Al on Mg's site next to a vacancy of Mg in MgO (Fm-3m) (charge +1, spin 1, about C2v symmetry, nucleus: Mg with 6 O at 2.04 to 2.15 Å, 2.15 Å from the atom with the most spin, mean of 4 alike) was studied in PBEsol on HSE06 geometries, where its ²⁵Mg quadrupolar coupling constant CQ equals 1.19 MHz and its N↑ − N↓ in the atom's Voronoi cell equals -0.004 electrons.
Within DFT-HSE06, a C–Mg defect pair (C_{O}–Mg_{Al}) in sapphire (Al2O3) (charge 0, spin 1/2, about C1 symmetry, nucleus: Mg with 5 O at 1.94 to 2.17 Å, part of the defect, 2.44 Å from the atom with the most spin) is found to have a ²⁵Mg quadrupolar coupling constant CQ of 7.66 MHz, a nuclear quadrupole coupling asymmetry η of 0.40, a N↑ − N↓ in the atom's Voronoi cell of 0.028 electrons, a s-orbital spin population in the atom's PAW sphere of 0.001 electrons, a local p-channel spin population (PAW-sphere projection) of 0.003 electrons and an integrated d spin density inside the atomic PAW sphere of 0.003 electrons.